Simulation summary

crystal & symmetry & case & theory & remark & result \\
\hline
vacancy-ordered double perovskite Rb2ZrI6 & - & - & r²SCAN+rVV10 & - & V/N 42.2 Å³ per atom \\
CuCo3O4 & C2/m & - & r²SCAN+U & - & net magnetization 0.25 Bohr magnetons per atom \\
Fe6ZnGa2 & Fmmm & - & r2SCAN & - & crystal density 8.06 g/cm³; E_hull (compound itself excluded from the hull) 56 meV atom⁻¹; atomisation energy per atom 3.96 eV per atom; DOS(EF) 0.55 per eV per atom \\
Li2GaGe & P-3m1 & (01-11) facet & PBEsol & - & work function Φ 3.34 eV \\
Sm2CrCo3Si4 & P-4m2 & - & r2SCAN & 4f moments left out; the magnetic order is undecided & maximum local magnetic moment 2.49 μ_B; magnetization 0.20 T; modulus of the electron spin polarization P(EF) 38 %; energetic preference for ferromagnetism over the lowest-lying alternative ordering 0.0 meV per magnetic atom \\
TiTaS6 & P-1 & (10-2) facet & r2SCAN & - & surface energy γ 0.18 J m-2 \\
Fe8Ge2Si9 & P-4c2 & - & r2SCAN & - & ΔHf -0.03 eV per atom \\
Cs3RbPb2SnSi & Cc & - & r²SCAN+rVV10 & - & ΔHf -0.29 eV per atom \\